Computed values

We ran PBEsol on a 2D sheet of TlI (thallous iodide) (biaxially strained in plane by +0.5%) and found that its electron affinity is 2.64 eV. When a 2D sheet of HfZrSiGeTe₈ is calculated with PBE, the electron affinity is 3.97 eV. We ran r2SCAN on a 2D sheet of GeBi₂Se₄ (remark: doubtful) and found that its electron affinity is 5.73 eV. We ran HSE06@PBE on a 2D sheet of HfSe₂ (hafnium diselenide) (+0.8% in-plane uniaxial strain perpendicular to the shortest lattice vector) and found that its electron affinity is 4.58 eV. We ran r²SCAN+rVV10 on a 2D sheet of Sn₃ZnO₄ (biaxially strained in plane by +3%) (remark: doubtful) and found that its electron affinity is 2.70 eV. We ran HSE06 on a sheet of Ga2TeSe (+4.5% uniaxial strain along a shortest lattice vector) (remark: doubtful) and found that its electron affinity is 4.35 eV. When a 2D sheet of Bi₂Se₃ (bismuth triselenide) is calculated with PBEsol, the electron affinity is 4.51 eV. When a 2D sheet of GeSb₂SeTe₃ is calculated with PBE (remark: doubtful), the electron affinity is 5.16 eV. When a 2D sheet of WSeTe (-1% in-plane uniaxial strain perpendicular to the shortest lattice vector) is calculated with PBEsol, the electron affinity is 3.44 eV. We ran MS2 on a 2D sheet of In₃GaSe₃S (remark: doubtful) and found that its electron affinity is 4.38 eV. When a 2D sheet of MoS₃ (molybdenum trisulphide) is calculated with PBE, the electron affinity is 5.38 eV. When a 2D sheet of HfZrS₂Se₂ (biaxially strained in plane by +1%) is calculated with PBE (remark: doubtful), the electron affinity is 5.11 eV. We ran r2SCAN on a sheet of HfTiS2Se2 (+0.8% biaxial strain in its plane) and found that its electron affinity is 5.52 eV. When a sheet of ZrMoS4 (+3.6% biaxial strain in its plane) is calculated with PBEsol, the electron affinity is 6.23 eV. When a 2D sheet of SnPtSe₄ is calculated with revPBE, the electron affinity is 4.46 eV. When a 2D sheet of As₄P₃I₃ (biaxially strained in plane by +2%) is calculated with HSE06@PBE (remark: doubtful), the electron affinity is 5.13 eV.